DFT results

a-SiO₂ (4.1 Si-CH₃/nm²), etch step (*O)3Si(CH3) + HF(g) + HF(g) → (*O)2SiF(CH3) + *OH + HF(g) (HF breaking the Si-O back bond, with a second HF as the proton's relay), at the Si atom initially coordinated to three O at 1.61, 1.64 and 1.66 Å and one C at 1.84 Å, breaking the 1.66 Å bond, 1.45 nm² supercell
functional: HSE06-D3(BJ)//r2SCAN+rVV10 with a ωB97M-V cluster correction
remark: not checked against measurements; one patch of a glass that a learned potential made; one site of one small amorphous model
coadsorption energy E_coads of both reactant molecules (negative = bound): -0.84 eV